Ti3Al (space group Fmmm); PBEsol+DMFT; calculated electronic band gap 0.00 eV; vs expt.: Ti3Al (P63/mmc): band gap 0 eV (metallic, no gap)
tetragonal BaMg₂Cu₂ (space group I4/mmm, #139), uniaxial [001] strain of -1.5%; HSE06; calculated electronic band gap 0.00 eV
ZnS (space group P63mc), +3% biaxial strain in the (0001) plane; HSE06; calculated electronic band gap 3.02 eV; vs expt.: unstrained ZnS (phase not stated): band gap 3.67 eV
triclinic ordered LiTa₀.₅Nb₂.₅O₈ (space group P1, #1); AM05; calculated electronic band gap 2.97 eV
tetragonal WMo₂Cr (space group P4mm, #99); PBEsol; calculated electronic band gap 0.00 eV
tetragonal SrAgZnSi₂ (space group I4̄m2, #119); HSE06; calculated electronic band gap 0.00 eV
VTi2SiC4 (space group P3m1), -1.5% uniaxial strain along [11-20], other dimensions held; vdW-DF-cx; calculated electronic band gap 0.00 eV
trigonal Ga₂AlAs₃ (space group P3m1, #156); LDA (VWN); calculated electronic band gap 0.56 eV
rhombohedral ordered In₀.₆₂₅Al₀.₃₇₅As₀.₅Sb₀.₅ (space group R3m, #160); HISS+SOC; calculated electronic band gap 0.15 eV
orthorhombic TiCuZnCd (space group Pmmm, #47); optB88-vdW; calculated electronic band gap 0.00 eV
tetragonal Fe₃N₂ (space group I4/mmm, #139), uniaxial [100] strain of +0.75%; WC (remark: not the ground state); calculated electronic band gap 0.00 eV
orthorhombic OsC₄O₄ (space group Ibam, #72); PBEsol; calculated electronic band gap 2.36 eV
hexagonal titanium monoselenide (TiSe) (space group P6₃/mmc, #194), uniaxial [0001] strain of +0.5%; HSE06; calculated electronic band gap 0.00 eV
rhombohedral In₂Al₅As₄P₃ (space group R3m, #160), +0.5% equibiaxial strain in (0001); HSE06; calculated electronic band gap 1.64 eV
triclinic TiAgBr₆ (space group P1̄, #2); r2SCAN; calculated electronic band gap 0.00 eV
In3As2 (space group P-3m1); HSE03; calculated electronic band gap 0.00 eV
trigonal HfNb₂C₃ (space group P3̄m1, #164); LAK; calculated electronic band gap 0.00 eV
wurtzite aluminum nitride, shear strain of +1.5% between the [11̄00] and [112̄0] directions; PBEsol+D3; calculated electronic band gap 4.17 eV; vs expt.: unstrained AlN (2H wurtzite, P63mc): band gap 6.3 eV (direct)
Ti3N4 (space group Pnma); HSE06; calculated electronic band gap 0.97 eV; vs expt.: Ti3N4 (phase not stated): optical gap 0.93 eV
Ti2Ta5Mo (space group I4/mmm); r2SCAN; calculated electronic band gap 0.00 eV
Cs2Ac2SeS3 (space group Pm); HISS; calculated electronic band gap 3.71 eV
Au2In (space group Cmcm); r2SCAN (remark: doubtful: it relaxed to a cell whose proportions differ from the given one's by over 8%); calculated electronic band gap 0.00 eV
cubic Tl₃NbS₄ (space group I4̄3m, #217); DD-r²SCANH+SOC; calculated electronic band gap 3.03 eV; vs expt.: band gap 2.58 eV
graphite (carbon) (space group P6₃/mmc, #194), uniaxial [11̄00] strain of -1%; HSE06; calculated electronic band gap 0.00 eV; vs expt.: unstrained C (graphite, P63/mmc): band gap 0.0 eV (0 K)
tetragonal Sr₂PdCuN (space group P4/mmm, #123); HSE12 (remark: doubtful); calculated electronic band gap 0.60 eV
rhombohedral potassium niobium oxide (space group R3m, #160), -1% equibiaxial strain in (0001); LAK; calculated electronic band gap 2.78 eV
rhombohedral RaAl₂Br₆ (space group R3, #146); SOGGA; calculated electronic band gap 3.28 eV
tetragonal PtRhCuAl₃ (space group I4/mmm, #139); HSE06; calculated electronic band gap 0.00 eV
hexagonal Zr₆RuAlC₄ (space group P6̄m2, #187); PBEsol; calculated electronic band gap 0.00 eV
lime (CaO), uniaxial [110] strain of -1.5%; DD-RSH-CAM; calculated electronic band gap 6.94 eV; vs expt.: unstrained CaO (Fm-3m): band gap 6.9 eV (direct, from optical data)
tetragonal CuGa₃Bi₂Se₂ (space group P4̄m2, #115); PBEsol; calculated electronic band gap 0.00 eV
beta-gallium(II) sulfide, uniaxial [0001] strain of -2.25%; HSE06+D3(BJ); calculated electronic band gap 2.24 eV; vs expt.: unstrained GaS (P63/mmc): band gap 2.5 eV